Crystal, Symmetry, Functional, Result
Hg₃O₂Cl₂, "P2₁/c, No. 14", DFT (r2SCAN), nearest neighbours (Hg–O) 2.07 Å; nearest neighbours (Hg–Cl) 2.72 Å
Al₃ZnAg₂, "P4/mmm, No. 123", DFT (r2SCAN), nearest neighbours (Zn–Al) 2.81 Å; nearest neighbours (Ag–Al) 2.83 Å
CsAt₂, "I4/mmm, No. 139", r2SCAN+rVV10, nearest neighbours (At–At) 3.07 Å; nearest neighbours (Cs–At) 3.90 Å
Al₂FeZr₃Hf₃, "P-62m, No. 189", DFT (r2SCAN), nearest neighbours (Zr–Fe) 2.59 Å; nearest neighbours (Hf–Al) 2.94 Å
In₂K₃P₃, "Cmcm, No. 63", r2SCAN+rVV10, nearest neighbours (In–P) 2.54 Å; nearest neighbours (K–P) 3.20 Å
Al₇Fe₅La, "Imm2, No. 44", DFT (r2SCAN), nearest neighbours (Fe–Fe) 2.49 Å; nearest neighbours (Fe–Al) 2.53 Å; nearest neighbours (La–Al) 3.02 Å
I-MoCu₂S₄, -, r2SCAN+rVV10, nearest neighbours (Mo–S) 2.23 Å; nearest neighbours (Cu–S) 2.29 Å
Cu₄ZrHf₂Ge₄, "Immm, No. 71", DFT (r2SCAN), nearest neighbours (Cu–Ge) 2.37 Å; nearest neighbours (Zr–Ge) 2.79 Å; nearest neighbours (Hf–Ge) 2.88 Å
ZnNi₆Y₁₂, "Im-3, No. 204", DFT (r2SCAN), nearest neighbours (Ni–Ni) 2.35 Å; nearest neighbours (Y–Ni) 2.67 Å; nearest neighbours (Y–Zn) 3.43 Å
K2Hf(PO4)2, P-3, DFT (r2SCAN), nearest neighbours (P–O) 1.51 Å; nearest neighbours (Hf–O) 2.07 Å; nearest neighbours (K–O) 2.62 Å
Bi2ScCrO6, P21/c, r2SCAN+U, nearest neighbours (Cr–O) 2.01 Å; nearest neighbours (Sc–O) 2.11 Å; nearest neighbours (Bi–O) 2.27 Å
LiVHP₂O₈, "P2₁, No. 4", r2SCAN+U, nearest neighbours (H–O) 1.03 Å; nearest neighbours (P–O) 1.50 Å; nearest neighbours (V–O) 1.76 Å; nearest neighbours (Li–O) 1.90 Å
HfCaNa₂S₄, "P2/m, No. 10", DFT (r2SCAN), nearest neighbours (Hf–S) 2.53 Å; nearest neighbours (Ca–S) 2.77 Å; nearest neighbours (Na–S) 2.80 Å
Pd₂SrGeP, "I4mm, No. 107", DFT (r2SCAN), nearest neighbours (Ge–P) 2.44 Å; nearest neighbours (Pd–P) 2.49 Å; nearest neighbours (Sr–Pd) 3.26 Å
Ba2Pd6AgSi, C2/m, DFT (r2SCAN), nearest neighbours (Pd–Si) 2.36 Å; nearest neighbours (Pd–Ag) 2.73 Å; nearest neighbours (Ba–Pd) 3.20 Å
Zn₂₃Er₆, "Fm-3m, No. 225", DFT (r2SCAN), nearest neighbours (Zn–Zn) 2.55 Å; nearest neighbours (Er–Zn) 3.04 Å